DFT results

Crystal & Space group & Method & Mean atomic volume [Å³ per atom] \\
\hline
RbKNa2SeS & Imm2 & DFT-HSE06 & 28.7 \\